crystal  symmetry  theory  5d orbital population per W atom (occupied states)  DOS-weighted average of E − EF over occupied W 5d states [eV]  3d orbital population per Fe atom (occupied states)  DOS-weighted average of E − EF over occupied Fe 3d states [eV]
W₆Fe₇  #166  DFT-r2SCAN  5.0  -2.87  6.7  -2.75